When BaGaSbF in P4/nmm is calculated with DFT-r2SCAN, the volume is 25 Å³ per atom.
We ran DFT-PBEsol on orthorhombic Sn3O4 (tin oxide) in Pbam, #55 and found that its hole mass (harmonic mean over directions) is 0.627 m_e and its median energy of the optical transitions is 5.023 eV.
When rhombohedral SrThCl6 (strontium thorium chloride) in R-3, #148 is calculated with PET-OMat-S+D3(BJ) (machine-learned potential), the volume is 31 Å³ per atom.
When cubic Sc-Ti-Co-Au compound Sc3TiCo16Au4 in P-43m, #215 is calculated with DFT-r2SCAN (remark: doubtful), the density of states within about 0.4 eV of the Fermi level is 0.889 states/eV per atom, the spin polarisation near the Fermi level is -59.41 %, the largest spin moment on one atom is 1.804 μB and the energy of mixing from TiCo4Au and ScCo4Au in the F-43m structure is -4.530 meV/atom.
When a sheet of Hf3SnSe6Te2 in Cm (2 layers) is calculated with rVV10, the density of states within about 0.2 eV of the Fermi level is 0.272 states/eV per atom.
We ran r2SCAN+rVV10 on monoclinic Hf2ZrSnSe7S in Cm, #8 and found that its computed band gap is 0.0 eV.
We ran evGW0@r2SCAN on Si substituting for Ni in Ni2GeO4 in Fd-3m (1 in 8) and found that its computed widest gap near the Fermi level is 2.095 eV and its computed gap between filled and empty levels is 2.095 eV.
We ran r2SCAN+D3(BJ)-ATM on a F_O center (next to 1 Hf and 2 Zr) in monoclinic HfZr2TiO8 (hafnium zirconium titanium oxide) in C2/m, #12 (substituted fraction x = 1/24) (remark: doubtful: it includes the strain energy of another functional's geometry) and found that its substitution energy is 0.5 eV.
We ran DFT-HSE06 on a (100) slab of Ba-Au-Ni-Sn compound BaAuNiSn2 (around 9 Å in thickness, indices relative to the ordered structure's axes, outermost Sn exchanged for Si) and found that its work function is 3.7 eV.
When triclinic Ag3AuAl4S2Te6 in P1, #1 is calculated with DFT-PBEsol, the density is 5.566 g/cm³, the mean distance to the nearest neighbour is 2.470 Å, the lattice constant a is 7.202 Å, the lattice constant b is 7.338 Å, the lattice constant c is 8.614 Å and the mean distance from Ag to its 4 nearest neighbours is 2.690 Å.
We ran DFT-r2SCAN on a (11-20)-oriented surface of rhombohedral KBiSeTe in R3m, #160 (6.6 Å thick film) and found that its computed smallest direct gap is 1.206 eV.
When trigonal Sc3Pt3CuGe2 (scandium platinum copper germanide) in P31m, #157 is calculated with DFT-r2SCAN, the density of states within about 0.4 eV of the Fermi level is 0.482 states/eV per atom.
We ran PET-OMAD-S (machine-learned potential) on the (11-20) surface of CaMgCu2P2 in P-3m1 (7.9 Å film) and found that its surface energy is 0.9 J/m².
We ran r2SCAN+rVV10 on an Y_Mg center in ilmenite-type MgTiO3 (substituted fraction x = 1/8) and found that its net spin moment of the cell is 1 μB and its largest spin moment on one atom is 0.396 μB.
When a (10-11)-oriented surface of rhombohedral La-In-Ga compound La4InGa2 in R-3m, #166 (8.9 Å thick film) is calculated with r2SCAN+SOC, the work function is 2.8 eV.
When monoclinic Ca-Rh-Sn compound Ca3RhSn3 in C2/m, #12 is calculated with PET-OMat-S (machine-learned potential), the volume is 27 Å³ per atom.
We ran HSE12s on a (001)-oriented surface of monoclinic ScCr2Te4 (scandium chromium telluride) in C2/m, #12 (12.2 Å thick film) and found that its work function is 5.1 eV.
When a (001)-oriented surface of tetragonal Y2SiSe in I4_1/amd, #141 (8.6 Å thick film) is calculated with DFT-PBEsol (remark: doubtful), the work function is 3.7 eV.
When beta-La is calculated with MACE-MPA-0 (machine-learned potential), the longitudinal speed of sound in a polycrystal is 2.688 km/s, the transverse speed of sound in a polycrystal is 1.628 km/s and the elastic Debye temperature is 161.0 K. Experiment gives La (Fm-3m) a Debye temperature of 139 K (β, A1). Experiment gives La (α, P63/mmc) a longitudinal speed of sound of 2770 m/s and a transverse speed of sound of 1540 m/s.
When tetragonal Zr-Pd-Zn compound ZrPd2Zn2 in P4/mbm, #127 is calculated with DFT-HSE06 (remark: doubtful), the density of states within about 0.2 eV of the Fermi level is 0.495 states/eV per atom.
We ran DFT-PBEsol on a (001)-oriented surface of cubic Ti3Zn2O (titanium zinc oxide) in P4_132, #213 (8.4 Å thick film) and found that its surface energy is 2.2 J/m².
When a (110)-oriented surface of tetragonal Cr-Ni compound CrNi4 in I4/m, #87 (7.8 Å thick film) is calculated with MEAM (force field), the surface energy is 2.1 J/m².
When a (11-20)-oriented surface of rhombohedral Y2PtTe (yttrium platinum telluride) in R-3m, #166 (10.2 Å thick film) is calculated with DFT-HSE06, the density of states within about 0.2 eV of the Fermi level is 0.411 states/eV per atom.
When a (100)-oriented surface of tetragonal YPd7Si2 (yttrium palladium silicide) in I4/mmm, #139 (6.0 Å thick film) is calculated with DFT-PBEsol, the work function is 4.5 eV.
We ran r2SCAN+rVV10 on orthorhombic NiPS in Pca2_1, #29 and found that its density of states within about 0.4 eV of the Fermi level is 0.566 states/eV per atom.
When a V_Ag^{0} center in monoclinic Ag-Zn compound AgZn4 in C2/m, #12 (30-atom host supercell) is calculated with DFT-HSE06, the density of states within about 0.4 eV of the Fermi level is 0.235 states/eV per atom.
We ran WC on alpha-MoB2 in P6/mmm and found that its density of states within about 0.4 eV of the Fermi level is 0.495 states/eV per atom.
When Se substituting for S (site 1 of 2) in Cd2OS in Cm (12.5% Se) is calculated with r2SCAN0, the computed widest gap near the Fermi level is 1.995 eV and the computed gap between filled and empty levels is 1.995 eV.
When hexagonal TaWSSe3 in P-6m2, #187 is calculated with r2SCAN+SOC, the density of states within about 0.4 eV of the Fermi level is 0.360 states/eV per atom.
When ReGe11N12O6 in P1 is calculated with r2SCAN+rVV10, the largest spin moment on one atom is 0.439 μB.
When a Ga_Cd center in trigonal RuCd2C6N6 in P-31m, #162 (substituted fraction x = 1/6) is calculated with DFT (LDA) (remark: doubtful: the moment doesn't fit the electron count, so bands are partly filled on this k-mesh), the net spin moment of the cell is 0.864 μB and the largest spin moment on one atom is 0.263 μB.
When a (100)-oriented surface of tetragonal YZnRhGe2 (yttrium zinc rhodium germanide) in I-4m2, #119 (8.0 Å thick film) is calculated with rMS-RPBEl, the work function is 3.6 eV.